Calculated properties

Q: What does GGA-PBEsol give for the (100) surface of K5Sr2As3 in I4/mmm (5.4 Å film)?
A: The E_surf is 0.29 J m⁻².

Q: What does r²SCAN give for the (010) surface of Ni2SiGe in Pmc21 (5.7 Å film) (remark: doubtful: it includes the strain energy of another functional's geometry)?
A: The E_surf is 2.14 J m⁻².

Q: What does GGA-PBEsol give for the (11-20) surface of HCdOCl in P63mc (5.5 Å film)?
A: The E_surf is 0.44 J m⁻².

Q: What does r²SCAN give for a (001)-oriented surface of Ir1 O4 W1 in No. 14 (10.4 Å film)?
A: The E_surf is 1.01 J m⁻².

Task: estimate the PW91 result for a (001)-oriented surface of Mo1 W1 in No. 47 (6.7 Å film) (remark: doubtful: it includes the strain energy of another functional's geometry).
Answer: E_surf 3.05 J m⁻²

Q: What does r²SCAN give for a (100)-oriented surface of O4 Ti1 Zr1 in No. 51 (7.8 Å film)?
A: The E_surf is 0.86 J m⁻².

Task: estimate the GGA-PBEsol result for a (001)-oriented surface of t-LaNbO₄ (5.9 Å film).
Answer: E_surf 0.75 J m⁻²

Q: What does WC give for a (010)-oriented surface of Mo1 Nb2 W1 in No. 65 (9.1 Å film) (remark: doubtful: it includes the strain energy of another functional's geometry)?
A: The E_surf is 2.79 J m⁻².

Task: estimate the r2SCAN+D4 result for a (111)-oriented surface of fluorite-type LaH₂ in No. 225 (9.7 Å film).
Answer: E_surf 0.78 J m⁻²

Q: What does PET-OMat-S (machine-learned potential) give for a (112̄0)-oriented surface of Al1 As3 Ga2 in No. 156 (6.0 Å film)?
A: The E_surf is 0.64 J m⁻².

Q: What does CHGNet 0.3.0 (machine-learned potential) give for a (112̄0)-oriented surface of CuPt-ordered InAlP₂ (4.0 Å film)?
A: The E_surf is 0.39 J m⁻².

Q: What does GGA-PBEsol give for a (112̄0)-oriented surface of Au1 Sc1 Si1 in No. 187 (4.2 Å film)?
A: The E_surf is 1.63 J m⁻².